Calculated properties

Task: estimate the transition-state theory on optB88-vdW//r2SCAN+rVV10 result for MoCl5 adsorbed on a full inhibitor layer of butyltrihydroxysilane (bound by Si(nBu)(OH)3 → SiC4H11O3* + ½ H2; 5.4 per nm²) on clean W(110) (slab cell with a surface area of 1.48 nm²) (remark: not checked against measurements; each molecule is taken to wait as the bound ion; the adsorbed precursor is ionized, so this holds only at about one per cell; with estimated vibrations).
Answer: Arrhenius activation energy of molecular desorption (400 °C) 1.67 eV, log10 of the rate constant of molecular desorption in s⁻¹ (250 °C) 0.7, log10 of the rate constant of molecular desorption in s⁻¹ (400 °C) 4.3 and log10 of the rate constant of molecular desorption in s⁻¹ (550 °C) 6.6

Q: What does transition-state theory on HSE06-D3(BJ)//r2SCAN+rVV10 give for Mo(CO)6 adsorbed on a full inhibitor layer of acetic acid (bound by AcOH + OH* → C2H3O2* + H2O; 3.4 per nm²), less one molecule per cell, on amorphous SiO2 with 4.1×10¹⁴ OH/cm² (slab cell with a surface area of 1.45 nm²) (remark: not checked against measurements; one patch of a glass that a learned potential made; the slab has a lower form; with estimated vibrations)?
A: The Arrhenius activation energy of molecular desorption (250 °C) is 0.54 eV, the log10 of the rate constant of molecular desorption in s⁻¹ (150 °C) is 10.0, the log10 of the rate constant of molecular desorption in s⁻¹ (250 °C) is 11.2 and the log10 of the rate constant of molecular desorption in s⁻¹ (350 °C) is 12.0.

Task: estimate the transition-state theory on rev-vdW-DF2//r2SCAN+rVV10 result for tricarbonyl(trimethylenemethane)ruthenium adsorbed on a-Si3N4 with 4.3 NH2/nm² and 4.3 NH/nm² (slab cell with a surface area of 1.16 nm²) (remark: not checked against measurements; one patch of a glass that a learned potential made; the slab has a lower form).
Answer: Arrhenius activation energy of molecular desorption (250 °C) 0.47 eV, log10 of the rate constant of molecular desorption in s⁻¹ (150 °C) 11.5 and log10 of the rate constant of molecular desorption in s⁻¹ (250 °C) 12.6

Task: estimate the transition-state theory on optB88-vdW//r2SCAN+rVV10 result for triethylaluminium adsorbed on a full inhibitor layer of aniline (bound by aniline → C6H6N* + ½ H2; 1.9 per nm²) on clean Ru(0001) (slab cell with a surface area of 1.57 nm²) (remark: not checked against measurements; with estimated vibrations).
Answer: Arrhenius activation energy of molecular desorption (250 °C) 1.85 eV, log10 of the rate constant of molecular desorption in s⁻¹ (150 °C) -2.1, log10 of the rate constant of molecular desorption in s⁻¹ (250 °C) 2.1 and log10 of the rate constant of molecular desorption in s⁻¹ (350 °C) 4.9

Q: What does transition-state theory on r2SCAN+rVV10 give for MoOCl4 adsorbed on a full inhibitor layer of acetylacetone (enol) (bound by Hacac → C5H7O2* + ½ H2; 3.3 per nm²) on clean Mo(110) (slab cell with a surface area of 1.54 nm²) (remark: not checked against measurements; each molecule is taken to wait as the bound ion; the adsorbed precursor is ionized, so this holds only at about one per cell; with estimated vibrations)?
A: The Arrhenius activation energy of molecular desorption (400 °C) is 1.97 eV, the log10 of the prefactor of molecular desorption in s⁻¹ (400 °C) is 16.6, the log10 of the rate constant of molecular desorption in s⁻¹ (250 °C) is -2.4, the log10 of the rate constant of molecular desorption in s⁻¹ (400 °C) is 1.8 and the log10 of the rate constant of molecular desorption in s⁻¹ (550 °C) is 4.5.

Task: estimate the transition-state theory on rev-vdW-DF2//r2SCAN+rVV10 result for MoOCl4 adsorbed on a full inhibitor layer of bis(dimethylamino)dimethylsilane (bound by SiMe2(NMe2)2 + H* → SiC4H12N* + C2H7N; 1.8 per nm²) on amorphous Al2O3 with 7.2×10¹⁴ OH/cm² (slab cell with a surface area of 1.11 nm²) (remark: not checked against measurements; one patch of a glass that a learned potential made; the slab has a lower form; with estimated vibrations).
Answer: Arrhenius activation energy of molecular desorption (400 °C) 0.53 eV, log10 of the rate constant of molecular desorption in s⁻¹ (250 °C) 11.4 and log10 of the rate constant of molecular desorption in s⁻¹ (400 °C) 12.6

Task: estimate the transition-state theory on r2SCAN+rVV10 result for tetraisopropoxohafnium adsorbed on a full inhibitor layer of aniline (bound by aniline → C6H6N* + ½ H2; 5.4 per nm²), less one molecule per cell, on clean Cu(111) (slab cell with a surface area of 1.48 nm²) (remark: not checked against measurements; with estimated vibrations).
Answer: Arrhenius activation energy of molecular desorption (250 °C) 0.76 eV, log10 of the prefactor of molecular desorption in s⁻¹ (250 °C) 19.9, log10 of the rate constant of molecular desorption in s⁻¹ (150 °C) 10.8 and log10 of the rate constant of molecular desorption in s⁻¹ (250 °C) 12.6

Q: What does transition-state theory on optB88-vdW//r2SCAN+rVV10 give for MoOCl4 adsorbed on a full inhibitor layer of ethanol (bound by EtOH → C2H5O* + ½ H2; 6.7 per nm²) on bare TiN(100) (1.78 nm² cell) (remark: not checked against measurements; each molecule is taken to wait as the bound ion; the adsorbed precursor is ionized, so this holds only at about one per cell; with estimated vibrations)?
A: The Arrhenius activation energy of molecular desorption (400 °C) is 1.54 eV, the log10 of the rate constant of molecular desorption in s⁻¹ (250 °C) is 1.7, the log10 of the rate constant of molecular desorption in s⁻¹ (400 °C) is 5.1 and the log10 of the rate constant of molecular desorption in s⁻¹ (550 °C) is 7.2.

Q: What does transition-state theory on ωB97M-V//r2SCAN+rVV10 give for Mo(CO)6 adsorbed on amorphous Ta2O5 with 4.7×10¹⁴ OH/cm² (slab cell with a surface area of 1.27 nm²) (remark: not checked against measurements; one patch of a glass that a learned potential made; the slab has a lower form)?
A: The Arrhenius activation energy of molecular desorption (250 °C) is 0.75 eV, the log10 of the rate constant of molecular desorption in s⁻¹ (150 °C) is 8.3, the log10 of the rate constant of molecular desorption in s⁻¹ (250 °C) is 10.1, the log10 of the rate constant of molecular desorption in s⁻¹ (350 °C) is 11.2 and the log10 of the rate constant of molecular desorption in s⁻¹ (450 °C) is 12.0.

Task: estimate the transition-state theory on ωB97M-V//r2SCAN+rVV10 result for (benzene)(1,3-cyclohexadiene)ruthenium adsorbed on Si(100)-(2×1), with one H on each dimer atom (1.18 nm² cell) (remark: not checked against measurements).
Answer: Arrhenius activation energy of molecular desorption (250 °C) 0.60 eV, log10 of the rate constant of molecular desorption in s⁻¹ (150 °C) 10.1, log10 of the rate constant of molecular desorption in s⁻¹ (250 °C) 11.5, log10 of the rate constant of molecular desorption in s⁻¹ (350 °C) 12.4 and log10 of the rate constant of molecular desorption in s⁻¹ (450 °C) 13.0

Task: estimate the transition-state theory on ωB97M-V//r2SCAN+rVV10 result for H2O adsorbed on a full inhibitor layer of trichloro(propyl)silane (bound by Si(nPr)Cl3 + H* → SiC3H7Cl2* + HCl; 2.5 per nm²) on amorphous HfO2 with 6.7×10¹⁴ OH/cm² (slab cell with a surface area of 1.19 nm²) (remark: r2SCAN+rVV10 missed its lab check on layers' densities and losses; one patch of a glass that a learned potential made).
Answer: Arrhenius activation energy of molecular desorption (250 °C) 0.69 eV, log10 of the rate constant of molecular desorption in s⁻¹ (150 °C) 7.7, log10 of the rate constant of molecular desorption in s⁻¹ (250 °C) 9.3, log10 of the rate constant of molecular desorption in s⁻¹ (350 °C) 10.4 and log10 of the rate constant of molecular desorption in s⁻¹ (450 °C) 11.1

Q: What does transition-state theory on optB88-vdW//r2SCAN+rVV10 give for BCl3 adsorbed on NH2/OH/NH-terminated amorphous Si2N2O (1.7, 3.4 and 3.4 groups/nm², respectively) (slab cell with a surface area of 1.18 nm²) (remark: not checked against measurements; includes a surface proton's move; one patch of a glass that a learned potential made; the slab has a lower form)?
A: The Arrhenius activation energy of molecular desorption (250 °C) is 1.46 eV, the log10 of the rate constant of molecular desorption in s⁻¹ (150 °C) is 0.5, the log10 of the rate constant of molecular desorption in s⁻¹ (250 °C) is 3.8, the log10 of the rate constant of molecular desorption in s⁻¹ (350 °C) is 6.1 and the log10 of the rate constant of molecular desorption in s⁻¹ (450 °C) is 7.7.

Q: What does transition-state theory on rev-vdW-DF2//r2SCAN+rVV10 give for MoCl5 adsorbed on a full inhibitor layer of acetic acid (bound by AcOH + OH* → C2H3O2* + H2O; 4.5 per nm²), less one molecule per cell, on hydroxylated monoclinic ZrO2(-111), with 4.5 bridging OH per nm² (1.33 nm² cell) (remark: not checked against measurements; with estimated vibrations)?
A: The Arrhenius activation energy of molecular desorption (400 °C) is 0.71 eV, the log10 of the rate constant of molecular desorption in s⁻¹ (250 °C) is 10.9 and the log10 of the rate constant of molecular desorption in s⁻¹ (400 °C) is 12.5.